First-principles data

Calculations on the etch step I(g) → I (on the site's own Ge), with the surface's Ge-I parted (the first reaction of I• near the Ge-Si back bond of (*Si)GeI3) on Si(111) covered by 1 ML H (one per top Si atom) (in-plane supercell area: 1.15 nm2) with transition-state theory on HSE06-D3(BJ)//r2SCAN+rVV10 with a CCSD(T) cluster correction (remark: this method missed its lab check on barriers; a barrierless path may exist; another bond may react more easily; its electronic state is in doubt; semilocal DFT tends to lower or remove radicals' barriers) yield a log10 of the surface reaction rate constant in s⁻¹ at 25 °C, from the adsorbed state of -8.9, a log10 of the surface reaction rate constant in s⁻¹ at 250 °C, from the adsorbed state of 0.4 and a log10 of the surface reaction rate constant in s⁻¹ at 600 °C, from the adsorbed state of 5.3.

Calculations on the reaction Br* + H* → HBr(g) (recombinative desorption) at the two atoms of one dimer (Ge-Br and Ge-H) on otherwise H-terminated Si(001)-(2×1) (2.36 nm² simulation cell) with transition-state theory on rev-vdW-DF2//r2SCAN+rVV10 (remark: r2SCAN+rVV10 missed its lab check on barriers; the products lie above the transition state; the saddle may be that of another motion) yield a log10(k/s⁻¹) at 400 °C of 1.2, a log10(k/s⁻¹) at 600 °C of 4.3, a log10(k/s⁻¹) at 800 °C of 6.1 and a log10(k/s⁻¹) at 1000 °C of 7.4.